At the r2SCAN level, Sb on Ti's site in amorphous Ru50Ti50 (mean over sites) (remark: this method missed its lab check; a learned potential made the glass; only 1 site gave a value; sites were chosen for an easy hop of the host's atom) shows an activation energy of the vacancy hop relative to that of Ti itself (difference in barriers minus vacancy binding) of -0.61 eV.
At the PBEsol on r2SCAN geometries level, Be substituting for Ti in amorphous Ru<sub>50</sub>Ti<sub>50</sub> (sample mean, one value per site) (remark: the same calculation in r2SCAN missed its lab check; a learned potential made the glass; only 1 site gave a value; sites were chosen for an easy hop of the host's atom) shows an activation energy of the vacancy hop relative to that of Ti itself (difference in barriers minus vacancy binding) of -0.27 eV.
According to PBEsol on r2SCAN geometries, Pd substituting for Ti in amorphous Ti<sub>42</sub>Si<sub>8</sub>N<sub>50</sub> (sample mean, one value per site) (remark: not checked against measurements; a learned potential made the glass; other atoms move most in some hops; some hops differ from the host atom's; only 2 sites gave a value; sites were chosen for an easy hop of the host's atom) has an activation energy of the vacancy hop relative to that of Ti itself (difference in barriers minus vacancy binding) of -0.06 eV.